DFT results

At the DFT (r2SCAN) level, monoclinic Ta2NbCN2 in Cm shows a mean distance from N to its 6 nearest neighbours of 2.239 Å and a mean distance from C to its 6 nearest neighbours of 2.237 Å.
According to DFT (r2SCAN), monoclinic Y4Zr2CN5 in C2/m has a mean distance from N to its 6 nearest neighbours of 2.408 Å and a mean distance from C to its 6 nearest neighbours of 2.411 Å.